Relaxed structures from a DFT study of the etch step CH3Cl(g) → CH3 (on 1 As) + Cl (on 1 Ga) (CH3Cl breaking its C-Cl bond) on bare GaAs(110)

They can include metastable forms, forms that only their symmetry keeps from distorting, and reference structures, such as a clean host or a free molecule. Many lattices were held, and may come from another functional. Learned potentials proposed many of the starting structures, and made any amorphous part.

A slab (30 As, 1 C, 1 Cl, 30 Ga and 3 H atoms), relaxed in r2SCAN+rVV10 with the first 24 atoms held:
65
Lattice="11.9803 0 0 0 11.2952 0 0 0 25" pbc="T T F"
As 1.997 1.584 6
As 5.99 1.583 6.001
As 9.984 1.584 6
As 1.997 7.231 6
As 5.99 7.231 6
As 9.984 7.231 6
Ga 0 0.397 6.671
Ga 3.993 0.396 6.671
Ga 7.987 0.396 6.671
Ga 0 6.044 6.671
Ga 3.993 6.044 6.671
Ga 7.987 6.044 6.671
Ga 1.996 2.787 8.159
Ga 5.99 2.787 8.159
Ga 9.984 2.787 8.159
As 0 4.211 8.239
As 3.993 4.21 8.239
As 7.987 4.21 8.239
Ga 1.997 8.434 8.158
Ga 5.99 8.434 8.159
Ga 9.984 8.434 8.158
As 0 9.858 8.238
As 3.993 9.858 8.238
As 7.987 9.858 8.238
Ga 7.984 0.002 10.234
As 1.994 1.438 10.237
As 5.985 1.435 10.236
As 9.982 1.434 10.237
Ga 3.991 5.647 10.236
Ga 7.988 5.65 10.233
Ga -0.001 5.651 10.233
As 1.996 7.085 10.238
As 5.989 7.083 10.237
As 9.983 7.086 10.237
Ga 0 11.293 10.239
Ga 3.987 11.292 10.243
As 3.988 4.21 12.233
As 7.982 4.216 12.228
As 11.976 4.213 12.224
As 0.003 9.863 12.242
As 3.992 9.879 12.242
As 7.984 9.863 12.236
Ga 1.99 2.784 12.318
Ga 5.987 2.787 12.311
Ga 9.979 2.794 12.306
Ga 2.006 8.443 12.311
Ga 5.978 8.445 12.307
Ga 9.983 8.442 12.309
Ga 0.008 0.412 13.806
Ga 7.996 0.412 13.798
Ga 3.975 6.047 13.802
Ga 7.994 6.046 13.8
Ga 11.966 6.042 13.795
Ga 3.994 0.323 13.944
As 1.993 1.607 14.476
As 6.002 1.6 14.47
As 9.987 1.599 14.474
As 1.979 7.231 14.474
As 5.988 7.223 14.46
As 9.98 7.245 14.479
Cl 3.86 10.072 16.118
H 6.107 10.737 16.423
C 5.415 10.138 17.013
H 5.766 9.115 17.114
H 5.215 10.604 17.974

A slab (30 As, 1 C, 1 Cl, 30 Ga and 3 H atoms), relaxed in r2SCAN+rVV10 with the first 24 atoms held:
65
Lattice="11.9803 0 0 0 11.2952 0 0 0 25" pbc="T T F"
As 1.997 1.584 6
As 5.99 1.583 6.001
As 9.984 1.584 6
As 1.997 7.231 6
As 5.99 7.231 6
As 9.984 7.231 6
Ga 0 0.397 6.671
Ga 3.993 0.396 6.671
Ga 7.987 0.396 6.671
Ga 0 6.044 6.671
Ga 3.993 6.044 6.671
Ga 7.987 6.044 6.671
Ga 1.996 2.787 8.159
Ga 5.99 2.787 8.159
Ga 9.984 2.787 8.159
As 0 4.211 8.239
As 3.993 4.21 8.239
As 7.987 4.21 8.239
Ga 1.997 8.434 8.158
Ga 5.99 8.434 8.159
Ga 9.984 8.434 8.158
As 0 9.858 8.238
As 3.993 9.858 8.238
As 7.987 9.858 8.238
As 1.994 1.423 10.22
As 5.984 1.426 10.236
As 9.997 1.411 10.225
Ga 3.978 5.656 10.225
Ga 7.997 5.658 10.218
Ga 11.976 5.66 10.227
As 1.991 7.096 10.249
As 5.986 7.076 10.224
As 9.983 7.097 10.239
Ga 7.987 11.289 10.248
Ga 0.01 11.27 10.252
Ga 3.986 11.277 10.266
As 7.993 4.144 12.149
As 3.987 4.178 12.187
As 11.978 4.219 12.198
Ga 5.949 8.529 12.212
Ga 5.977 2.727 12.345
Ga 1.972 2.765 12.289
Ga 10.007 2.758 12.29
Ga 9.987 8.449 12.315
Ga 2.034 8.459 12.327
As 0.011 9.868 12.287
As 3.975 9.947 12.315
As 7.988 9.879 12.281
Ga 8.202 5.891 13.738
Ga 0.012 0.451 13.84
Ga 7.946 0.454 13.843
Ga 3.816 5.922 13.812
Ga 0.026 6.012 13.802
As 6.034 6.939 14.146
Ga 3.931 0.237 14.235
As 5.961 1.621 14.508
As 9.97 1.617 14.475
As 1.967 1.691 14.452
As 10.02 7.225 14.499
As 1.974 7.251 14.53
H 6.934 8.807 15.596
C 6.24 7.988 15.792
H 5.275 8.395 16.084
Cl 3.696 10.284 16.06
H 6.645 7.336 16.566

A slab (30 As, 1 C, 1 Cl, 30 Ga and 3 H atoms), relaxed in r2SCAN+rVV10 with the first 24 atoms held:
65
Lattice="11.9803 0 0 0 11.2952 0 0 0 25" pbc="T T F"
As 1.997 1.584 6
As 5.99 1.583 6.001
As 9.984 1.584 6
As 1.997 7.231 6
As 5.99 7.231 6
As 9.984 7.231 6
Ga 0 0.397 6.671
Ga 3.993 0.396 6.671
Ga 7.987 0.396 6.671
Ga 0 6.044 6.671
Ga 3.993 6.044 6.671
Ga 7.987 6.044 6.671
Ga 1.996 2.787 8.159
Ga 5.99 2.787 8.159
Ga 9.984 2.787 8.159
As 0 4.211 8.239
As 3.993 4.21 8.239
As 7.987 4.21 8.239
Ga 1.997 8.434 8.158
Ga 5.99 8.434 8.159
Ga 9.984 8.434 8.158
As 0 9.858 8.238
As 3.993 9.858 8.238
As 7.987 9.858 8.238
As 1.997 1.435 10.237
As 5.987 1.432 10.235
As 9.985 1.432 10.235
Ga 0 5.649 10.236
Ga 3.991 5.647 10.236
Ga 7.988 5.652 10.231
As 1.997 7.086 10.238
As 5.989 7.084 10.237
As 9.984 7.086 10.237
Ga 0.003 11.292 10.239
Ga 3.989 11.29 10.244
Ga 7.987 11.293 10.238
As 0.002 4.211 12.228
As 3.99 4.207 12.23
As 7.986 4.21 12.22
As 0.004 9.862 12.242
As 3.995 9.877 12.246
As 7.986 9.864 12.244
Ga 1.996 2.779 12.318
Ga 5.989 2.786 12.306
Ga 9.984 2.793 12.303
Ga 2.008 8.442 12.314
Ga 5.981 8.443 12.309
Ga 9.984 8.441 12.311
Ga 0.01 0.41 13.808
Ga 8 0.418 13.802
Ga 3.981 6.039 13.799
Ga 7.997 6.034 13.792
Ga 11.975 6.042 13.796
Ga 4.002 0.316 13.954
As 1.998 1.601 14.48
As 6.005 1.608 14.463
As 9.993 1.603 14.474
As 1.988 7.23 14.477
As 5.994 7.211 14.457
As 9.981 7.236 14.475
Cl 3.954 10.093 16.141
H 6.278 9.696 16.185
C 5.589 10.174 16.878
H 5.83 11.221 17.043
H 5.531 9.621 17.812

A slab (30 As, 1 C, 1 Cl, 30 Ga and 3 H atoms), relaxed in r2SCAN+rVV10 with the first 24 atoms held:
65
Lattice="11.9803 0 0 0 11.2952 0 0 0 25" pbc="T T F"
As 1.997 1.584 6
As 5.99 1.583 6.001
As 9.984 1.584 6
As 1.997 7.231 6
As 5.99 7.231 6
As 9.984 7.231 6
Ga 0 0.397 6.671
Ga 3.993 0.396 6.671
Ga 7.987 0.396 6.671
Ga 0 6.044 6.671
Ga 3.993 6.044 6.671
Ga 7.987 6.044 6.671
Ga 1.996 2.787 8.159
Ga 5.99 2.787 8.159
Ga 9.984 2.787 8.159
As 0 4.211 8.239
As 3.993 4.21 8.239
As 7.987 4.21 8.239
Ga 1.997 8.434 8.158
Ga 5.99 8.434 8.159
Ga 9.984 8.434 8.158
As 0 9.858 8.238
As 3.993 9.858 8.238
As 7.987 9.858 8.238
As 1.997 1.435 10.237
As 5.99 1.433 10.235
As 9.984 1.433 10.236
Ga -0.001 5.649 10.235
Ga 3.993 5.648 10.235
Ga 7.989 5.651 10.232
As 1.996 7.084 10.237
As 5.99 7.084 10.237
As 9.985 7.087 10.236
Ga 0.001 11.293 10.238
Ga 3.992 11.292 10.242
Ga 7.986 11.293 10.237
As 0.001 4.213 12.228
As 3.993 4.209 12.228
As 7.987 4.215 12.223
As 0.003 9.862 12.24
As 3.995 9.867 12.238
As 7.985 9.861 12.24
Ga 1.996 2.787 12.311
Ga 5.992 2.789 12.306
Ga 9.983 2.794 12.304
Ga 2.005 8.439 12.311
Ga 5.985 8.437 12.314
Ga 9.983 8.44 12.312
Ga 0.003 0.408 13.806
Ga 7.991 0.407 13.805
Ga 3.991 6.04 13.798
Ga 7.994 6.041 13.798
Ga 11.978 6.045 13.797
Ga 3.997 0.317 13.922
As 1.995 1.601 14.465
As 6 1.604 14.455
As 9.985 1.599 14.472
As 1.995 7.23 14.473
As 5.992 7.222 14.471
As 9.985 7.237 14.477
Cl 4.041 10.116 16.123
H 4.574 0.936 17.042
C 3.941 0.113 17.368
H 2.902 0.421 17.443
H 4.301 10.976 18.297
